Calculated properties

| compound | symmetry | case | functional | DOS within ~0.2 eV of E$_{F}$ [states/eV per atom] | average v$_{F}$ [10⁵ m/s] | E$_{strained}$ − E$_{unstrained}$ [meV per atom] | uniaxial stress σ (positive in tension) [GPa] |
|---|---|---|---|---|---|---|---|
| Ti | Fm-3m | -0.8% uniaxial strain along [110] | GGA-PBEsol | 1.649 | 3.560 | 0.585 | -0.841 |